Compound & Space group & Theory & Largest atomic magnetic moment [μ_B] & Saturation magnetization [T] & Absolute spin polarisation at the Fermi level [%] & Lowest energy among non-FM spin configurations, referenced to FM [meV per magnetic atom] \\
\hline
Ni4FeS4 & P4mm & DFT (r2SCAN) & 3.02 & 0.00 & 0.00 & -11 \\